DFT results

| Formula | Symmetry | Case | Theory | Remark | Result |
|---|---|---|---|---|---|
| Pt | Fm-3m, No. 225 | He diffusing interstitially | r2SCAN+rVV10 on rescaled r2SCAN geometries | not checked against measurements; run without spin, though r2SCAN would give the crystal moments; in at least one functional the barrier is too small to resolve | 3D migration energy barrier Em without zero-point correction 0.02 eV; 3D diffusion barrier with r2SCAN zero-point correction -0.01 eV |
| surface reaction Al(acac)Cl(ads) → AlCl(ads) + acac(ads) on the Al/Ru termination of RuAl(110) | - | acac: acetylacetonate | optB88-vdW//rev-vdW-DF2 | this method puts whole depositions too far uphill | ΔrE for separately adsorbed species 0.63 eV |